vacancy-ordered double perovskite Rb2TiCl6 [Fm-3m]
functional: PET-OMat-S+D3(BJ) (machine-learned potential)
shear modulus (Hill average): 7.42 GPa
Young's modulus (Hill average): 19.18 GPa
elastic constant C11: 21.95 GPa
elastic constant C12: 12.18 GPa
elastic constant C44: 9.81 GPa
Poisson's ratio (Hill average): 0.293

Cu5Pt7 [C2/m]
functional: PET-OMat-S (machine-learned potential)
shear modulus (Hill average): 57.07 GPa
Young's modulus (Hill average): 156.1 GPa
Poisson's ratio (Hill average): 0.368
longitudinal speed of sound in a polycrystal: 4.081 km/s
transverse speed of sound in a polycrystal: 1.867 km/s
elastic Debye temperature: 258.5 K

Al4GaP2Sb3 [Cm]
functional: SevenNet-l3i5 (machine-learned potential)
shear modulus (Hill average): 26.52 GPa
Young's modulus (Hill average): 68.95 GPa
Poisson's ratio (Hill average): 0.300
Vickers hardness (empirical estimate): 4.004 GPa
longitudinal speed of sound in a polycrystal: 4.895 km/s
transverse speed of sound in a polycrystal: 2.616 km/s

CdHK2Sb [P21/m]
functional: GGA-PBEsol
shear modulus (Hill average): 10.63 GPa
Young's modulus (Hill average): 26.81 GPa
Poisson's ratio (Hill average): 0.261
longitudinal speed of sound in a polycrystal: 2.981 km/s
transverse speed of sound in a polycrystal: 1.694 km/s

BiLa3O3 [C2/m]
functional: MACE-MPA-0+D3(BJ) (machine-learned potential)
shear modulus (Hill average): 30.24 GPa
Young's modulus (Hill average): 80.65 GPa
Poisson's ratio (Hill average): 0.333
longitudinal speed of sound in a polycrystal: 4.083 km/s
transverse speed of sound in a polycrystal: 2.041 km/s
elastic Debye temperature: 243.2 K

Ni2PtRu [I-4m2]
functional: MACE-MPA-0 (machine-learned potential)
shear modulus (Hill average): 108.8 GPa
Young's modulus (Hill average): 285.6 GPa
elastic constant C11: 329.0 GPa
elastic constant C12: 214.9 GPa
elastic constant C13: 201.5 GPa
elastic constant C33: 409.0 GPa

AgPdZr [I4mm]
functional: MACE-MPA-0 (machine-learned potential)
shear modulus (Hill average): 48.13 GPa
Young's modulus (Hill average): 129.1 GPa
elastic constant C11: 154.2 GPa
elastic constant C12: 129.4 GPa
elastic constant C13: 99.07 GPa
elastic constant C33: 267.7 GPa

Bi2KMg2Rb [P4mm]
functional: r²SCAN
shear modulus (Hill average): 13.16 GPa
Young's modulus (Hill average): 32.60 GPa
elastic constant C11: 50.77 GPa
elastic constant C12: 6.94 GPa
elastic constant C13: 11.71 GPa
elastic constant C33: 29.14 GPa

Ca10InLi [P-1]
functional: PET-OMat-S (machine-learned potential)
shear modulus (Hill average): 8.50 GPa
Young's modulus (Hill average): 22.04 GPa
highest zone-centre vibration of the computed cell: 249.0 cm⁻¹
energy of mixing from Ca5In and Ca5Li in the C2/m structure: -0.731 meV/atom
Poisson's ratio (Hill average): 0.296
longitudinal speed of sound in a polycrystal: 3.943 km/s

Bi3SbSc4 [P2/c]
functional: PET-OMAD-S (machine-learned potential)
shear modulus (Hill average): 34.97 GPa
Young's modulus (Hill average): 88.50 GPa
Poisson's ratio (Hill average): 0.266

Hg2SSe [P21/m]
functional: r2SCAN+D3(BJ)
shear modulus (Hill average): 10.22 GPa
Young's modulus (Hill average): 26.75 GPa
Poisson's ratio (Hill average): 0.308

Ge3NiPt2Ti3 [Imm2]
functional: MACE-MPA-0 (machine-learned potential)
shear modulus (Hill average): 54.99 GPa
Young's modulus (Hill average): 147.3 GPa
Poisson's ratio (Hill average): 0.339
longitudinal speed of sound in a polycrystal: 5.094 km/s
transverse speed of sound in a polycrystal: 2.513 km/s
elastic Debye temperature: 325.6 K

Cd2Hg2S7SeZn4 [Pm]
functional: PET-OMAD-S (machine-learned potential)
shear modulus (Hill average): 22.40 GPa
Young's modulus (Hill average): 60.22 GPa
highest zone-centre vibration of the computed cell: 328.1 cm⁻¹
energy of mixing from CdHgZn2S4 and CdHgZn2Se4 in the R3m structure: 0.246 meV/atom
Poisson's ratio (Hill average): 0.344
longitudinal speed of sound in a polycrystal: 4.132 km/s

Ga2O7Si2 [P21/c]
functional: SevenNet-l3i5 (machine-learned potential)
shear modulus (Hill average): 62.45 GPa
Young's modulus (Hill average): 157.9 GPa
Poisson's ratio (Hill average): 0.264
longitudinal speed of sound in a polycrystal: 6.911 km/s
transverse speed of sound in a polycrystal: 3.912 km/s
elastic Debye temperature: 575.9 K

chalcopyrite ZnSiP2 [I-42d]
functional: r²SCAN
shear modulus (Hill average): 60.36 GPa
Young's modulus (Hill average): 149.3 GPa
elastic constant C11: 150.7 GPa
elastic constant C12: 63.19 GPa
elastic constant C13: 68.41 GPa
elastic constant C33: 149.2 GPa

FeNiSi2Zr [I-4m2]
functional: MACE-MPA-0 (machine-learned potential)
shear modulus (Hill average): 88.03 GPa
Young's modulus (Hill average): 224.4 GPa
elastic constant C11: 258.7 GPa
elastic constant C12: 90.76 GPa
elastic constant C13: 135.9 GPa
elastic constant C33: 257.7 GPa

Ti6V6Mn2Cu [Fmmm]
functional: PET-OMat-S (machine-learned potential)
shear modulus (Hill average): 35.04 GPa
Young's modulus (Hill average): 97.20 GPa
highest zone-centre vibration of the computed cell: 277.8 cm⁻¹
energy of mixing from Ti2V2Mn and Ti2V2Cu in the I4/mmm structure: 6.351 meV/atom
Poisson's ratio (Hill average): 0.387
longitudinal speed of sound in a polycrystal: 5.649 km/s

Ba3Ga2 [C2/c]
functional: PET-OMat-S (machine-learned potential)
shear modulus (Hill average): 7.40 GPa
Young's modulus (Hill average): 19.64 GPa
Poisson's ratio (Hill average): 0.327
longitudinal speed of sound in a polycrystal: 2.436 km/s
transverse speed of sound in a polycrystal: 1.235 km/s
elastic Debye temperature: 122.8 K

YTiO3 [R3c]
functional: MACE-MPA-0 (machine-learned potential)
shear modulus (Hill average): 49.81 GPa
Young's modulus (Hill average): 134.5 GPa
highest zone-centre vibration of the computed cell: 481.3 cm⁻¹
energy of mixing from Ti2O3 and Y2O3 in the R-3c structure: 34.12 meV/atom
Poisson's ratio (Hill average): 0.351
longitudinal speed of sound in a polycrystal: 6.540 km/s

CdGaSbTe [R3m]
functional: PET-OMAD-S (machine-learned potential)
shear modulus (Hill average): 20.84 GPa
Young's modulus (Hill average): 53.52 GPa
elastic constant C11: 71.16 GPa
elastic constant C12: 24.26 GPa
elastic constant C13: 24.86 GPa
elastic constant C33: 82.84 GPa

NbPd14Ti [Cmmm]
functional: MACE-MPA-0 (machine-learned potential)
shear modulus (Hill average): 68.03 GPa
Young's modulus (Hill average): 180.4 GPa
highest zone-centre vibration of the computed cell: 220.3 cm⁻¹
energy of mixing from TiPd7 and NbPd7 in the I4/mmm structure: -2.588 meV/atom
Poisson's ratio (Hill average): 0.326
longitudinal speed of sound in a polycrystal: 4.900 km/s

CaHfN2 [R-3m]
functional: SevenNet-0 (machine-learned potential)
shear modulus (Hill average): 93.38 GPa
Young's modulus (Hill average): 228.2 GPa
elastic constant C11: 281.4 GPa
elastic constant C12: 85.76 GPa
elastic constant C13: 57.50 GPa
elastic constant C33: 267.9 GPa

NiPtS2 [I4122]
functional: PET-OMat-S (machine-learned potential)
shear modulus (Hill average): 31.10 GPa
Young's modulus (Hill average): 85.28 GPa
highest zone-centre vibration of the computed cell: 430.5 cm⁻¹
energy of mixing from PtS and NiS in the P42/mmc structure: 20.59 meV/atom
Poisson's ratio (Hill average): 0.371
longitudinal speed of sound in a polycrystal: 4.475 km/s

Hf2In3Zr [Cmmm]
functional: MACE-MPA-0 (machine-learned potential)
shear modulus (Hill average): 50.74 GPa
Young's modulus (Hill average): 131.5 GPa
Poisson's ratio (Hill average): 0.295
longitudinal speed of sound in a polycrystal: 4.171 km/s
transverse speed of sound in a polycrystal: 2.248 km/s
elastic Debye temperature: 267.3 K

Zr3Hf2TiGe2P [Amm2]
functional: PET-OMAD-S (machine-learned potential)
shear modulus (Hill average): 72.96 GPa
Young's modulus (Hill average): 183.3 GPa
highest zone-centre vibration of the computed cell: 404.6 cm⁻¹
energy of mixing from Zr3Ti3Ge2P and Zr3Hf3Ge2P in the P-62m structure: 6.749 meV/atom
Poisson's ratio (Hill average): 0.256
longitudinal speed of sound in a polycrystal: 5.071 km/s

Cl8KNaTl2 [I-4]
functional: PET-OMAD-S (machine-learned potential)
shear modulus (Hill average): 3.82 GPa
Young's modulus (Hill average): 10.54 GPa
highest zone-centre vibration of the computed cell: 273.1 cm⁻¹
energy of mixing from KTlCl4 and NaTlCl4 in the I41/a structure: 5.173 meV/atom
Poisson's ratio (Hill average): 0.379
longitudinal speed of sound in a polycrystal: 2.299 km/s

Cu2Ga9Sc3 [Immm]
functional: PET-OMAD-S (machine-learned potential)
shear modulus (Hill average): 44.01 GPa
Young's modulus (Hill average): 113.0 GPa
Poisson's ratio (Hill average): 0.284

Mg2Rh [Cmcm]
functional: PET-OMAD-S (machine-learned potential)
shear modulus (Hill average): 40.21 GPa
Young's modulus (Hill average): 104.3 GPa
Poisson's ratio (Hill average): 0.297
longitudinal speed of sound in a polycrystal: 5.189 km/s
transverse speed of sound in a polycrystal: 2.787 km/s
elastic Debye temperature: 366.1 K

Na2CdTiO4 [I-4]
functional: MACE-MPA-0 (machine-learned potential)
shear modulus (Hill average): 20.83 GPa
Young's modulus (Hill average): 55.86 GPa
elastic constant C11: 79.61 GPa
elastic constant C12: 43.15 GPa
elastic constant C13: 52.34 GPa
elastic constant C33: 71.84 GPa

AuCoS2 [R-3m]
functional: SevenNet-0 (machine-learned potential)
shear modulus (Hill average): 19.65 GPa
Young's modulus (Hill average): 55.37 GPa
elastic constant C11: 113.4 GPa
elastic constant C12: 71.91 GPa
elastic constant C13: 94.19 GPa
elastic constant C33: 249.1 GPa

Pt7Ag2 [P-31m]
functional: PET-MAD-S 1.6 (machine-learned potential)
shear modulus (Hill average): 49.51 GPa
Young's modulus (Hill average): 137.1 GPa
elastic constant C11: 307.3 GPa
elastic constant C12: 166.2 GPa
elastic constant C13: 145.2 GPa
elastic constant C33: 256.5 GPa

AlMgPd2 [P4/mmm]
functional: PET-OMAD-S (machine-learned potential)
shear modulus (Hill average): 38.54 GPa
Young's modulus (Hill average): 105.1 GPa
Poisson's ratio (Hill average): 0.363
longitudinal speed of sound in a polycrystal: 4.894 km/s
transverse speed of sound in a polycrystal: 2.270 km/s
elastic Debye temperature: 311.0 K